Computed values

intermetallic BaAu2 (I4_1/amd, tetragonal), (110) surface plane, 7.8 Å thin film
functional: DFT (r2SCAN)
E_surf: 0.53 J/m²

intermetallic RuRh2Pt (I4/mmm, tetragonal), (100) surface plane, 3.8 Å thin film
functional: PET-OMat-S (machine-learned potential)
E_surf: 2.40 J/m²

AlAsO4 (Cmmm), (100) surface, 6.0 Å film
functional: MACE-MPA-0 (machine-learned potential)
E_surf: 1.45 J/m²

intermetallic Ca2GaAl2 (C2/m, monoclinic), (010) surface plane, 4.5 Å thin film
functional: HSE03
remark: doubtful: it includes the strain energy of another functional's geometry
E_surf: 0.86 J/m²

C54 RuAl2, (100) surface plane, 8.2 Å thin film
functional: DFT-PBEsol
E_surf: 2.60 J/m²

intermetallic CoPt5Ni6 (Immm, orthorhombic), (001) surface plane, 5.6 Å thin film
functional: EAM (force field)
E_surf: 2.52 J/m²

orthorhombic perovskite ScAlO3, (100) surface plane, 7.8 Å thin film
functional: rigid-ion Morse (force field)
E_surf: 2.22 J/m²

Hf3N4 (C2/m), (001) surface, 10.8 Å film
functional: r²SCAN+rVV10
E_surf: 1.70 J/m²